Within r²SCAN+rVV10, the reaction Ru(C5H5)(CO)2* + H2 → RuH(C5H5)(CO)2* + H* (with that H on an atom that held the fragment, and then RuC7H6O2 leaves to the gas) on amorphous SiO2 with 4.1 OH per nm², carrying the product of O-H* + RuCpEt(CO)2 → O-Ru(C5H5)(CO)2* + C2H6 (1.45 nm² periodic slab model) (remark: not checked against measurements; one patch of a glass that a learned potential made; the precursor's own reaction is doubtful; the slab has a lower form) is found to have an activation energy E_a referenced to the adsorbed state of 1.15 eV, an E_TS relative to the separated reactants of 1.06 eV, a reaction energy from the separated reactants to the adsorbed products of -0.64 eV, an overall reaction energy, separated reactants to separated products of 0.25 eV and a ΔE_des (gaseous product) of 0.90 eV.